[r2SCAN with spin-orbit coupling] Pt4Se3Br2 (I-4m2): conduction-band-edge spin splitting calculated with r²SCAN = 10 meV, single-axis spin fraction at the valence band edge in r²SCAN = 76 %, spin splitting at the top of the valence band with the r2SCAN meta-GGA = 9 meV, linear spin-splitting coefficient at the valence band maximum (r2SCAN) = 0.28 eV Å, valence-band-edge valley splitting calculated with r²SCAN = 0.000 meV
[r2SCAN+rVV10] Br4Na2Zn (Pc): ρ = 3.43 g/cm³, cohesive energy (E_coh) = 2.81 eV per atom